With PBE+D3(BJ), we obtain for a freestanding sheet of ordered BiSbSe1.5Te1.5 in Pm (2 layers) (remark: doubtful) an EA of 4.91 eV. Measurements on GaP (F-43m) find an electron affinity of 4 eV (300 K). With PBEsol, we obtain for the (11-20) surface of wurtzite GaP in P63mc (3.8 Å film) an EA of 3.89 eV. Calculations on the (001) surface of InGaAlN3 in P21 (14.7 Å film) with PBE+D3 yield an EA of 4.29 eV. With PBEsol+D3(BJ), we obtain for a (10-10)-oriented Mg6S3Te2Se surface in P31m (12.8 Å film) an EA of 3.52 eV.